Computed values

| Crystal | System | Theory | Remark | Result |
|---|---|---|---|---|
| gas-phase reaction MoO2Br2 + NH3 → MoO2Br(NH2) + HBr | - | transition-state theory on PBE0-D3(BJ) | not checked against measurements; the barrier from the reactants' complex may be much higher | log10(k′/s⁻¹), with k′ the pseudo-first-order rate constant at 100 Pa co-reactant and 200 °C -4.5; log10(k′/s⁻¹), with k′ the pseudo-first-order rate constant at 100 Pa co-reactant and 300 °C -3.2; log10(k′/s⁻¹), with k′ the pseudo-first-order rate constant at 100 Pa co-reactant and 400 °C -2.3 |
| the gas-phase reaction Si5H12 + HF → Si(SiH3)3F + SiH4 | - | transition-state theory on r2SCAN-D4//PBE0-D3(BJ) | not checked against measurements; the barrier from the reactants' complex may be much higher | log10(k′/s⁻¹), with k′ the pseudo-first-order rate constant at 100 Pa co-reactant and 200 °C -12.5; log10(k′/s⁻¹), with k′ the pseudo-first-order rate constant at 100 Pa co-reactant and 300 °C -9.5; log10(k′/s⁻¹), with k′ the pseudo-first-order rate constant at 100 Pa co-reactant and 400 °C -7.4 |
| gas-phase reaction CdMe2 + HF → CdMeF + CH4 | - | transition-state theory on CCSD(T)//PBE0-D3(BJ) | not checked against measurements; the barrier from the reactants' complex may be much higher | log10(k′/s⁻¹), with k′ the pseudo-first-order rate constant at 100 Pa co-reactant and 200 °C -1.2; log10(k′/s⁻¹), with k′ the pseudo-first-order rate constant at 100 Pa co-reactant and 300 °C -0.3; log10(k′/s⁻¹), with k′ the pseudo-first-order rate constant at 100 Pa co-reactant and 400 °C 0.4 |
| gas-phase reaction Sr(iPr-amd)2 + H2O → Sr(OH)(iPr-amd) + HiPr-amd | iPr-amd: N,N'-diisopropylacetamidinato | transition-state theory on PBE0-D3(BJ) | not checked against measurements; the saddle lies below the separated products; the reactants first form a complex; the barrier from the reactants' complex may be much higher | log10(k′/s⁻¹), with k′ the pseudo-first-order rate constant at 100 Pa co-reactant and 200 °C 5.6; log10(k′/s⁻¹), with k′ the pseudo-first-order rate constant at 100 Pa co-reactant and 300 °C 6.3; log10(k′/s⁻¹), with k′ the pseudo-first-order rate constant at 100 Pa co-reactant and 400 °C 6.8 |
| the gas-phase reaction AlEt2Cl + HF → AlEtFCl + C2H6 | - | transition-state theory on ωB97M(2)//PBE0-D3(BJ) | not checked against measurements; the reactants first form a complex; the barrier from the reactants' complex may be much higher | log10(k′/s⁻¹), with k′ the pseudo-first-order rate constant at 100 Pa co-reactant and 200 °C 4.3; log10(k′/s⁻¹), with k′ the pseudo-first-order rate constant at 100 Pa co-reactant and 300 °C 4.0; log10(k′/s⁻¹), with k′ the pseudo-first-order rate constant at 100 Pa co-reactant and 400 °C 3.9 |
| gas-phase reaction SiHMe(OEt)2 + H2O → SiH(OH)(OEt)2 + CH4 | - | transition-state theory on CCSD(T)//PBE0-D3(BJ) | not checked against measurements; the barrier from the reactants' complex may be much higher | log10(k′/s⁻¹), with k′ the pseudo-first-order rate constant at 100 Pa co-reactant and 200 °C -18.1; log10(k′/s⁻¹), with k′ the pseudo-first-order rate constant at 100 Pa co-reactant and 300 °C -14.7; log10(k′/s⁻¹), with k′ the pseudo-first-order rate constant at 100 Pa co-reactant and 400 °C -12.3 |
| gas-phase reaction SnI4 + H2S → SnI3(SH) + HI | - | transition-state theory on r2SCAN-D4//PBE0-D3(BJ) | not checked against measurements; the barrier from the reactants' complex may be much higher | log10(k′/s⁻¹), with k′ the pseudo-first-order rate constant at 100 Pa co-reactant and 200 °C -5.6; log10(k′/s⁻¹), with k′ the pseudo-first-order rate constant at 100 Pa co-reactant and 300 °C -4.0; log10(k′/s⁻¹), with k′ the pseudo-first-order rate constant at 100 Pa co-reactant and 400 °C -2.9 |
| the gas-phase reaction In(NEtMe)3 + H2O → In(NEtMe)2(OH) + HNEtMe | - | transition-state theory on ωB97M-V//PBE0-D3(BJ) | not checked against measurements; the saddle lies below the separated products; the reactants first form a complex; the barrier from the reactants' complex may be much higher | log10(k′/s⁻¹), with k′ the pseudo-first-order rate constant at 100 Pa co-reactant and 300 °C 6.1; log10(k′/s⁻¹), with k′ the pseudo-first-order rate constant at 100 Pa co-reactant and 400 °C 5.5 |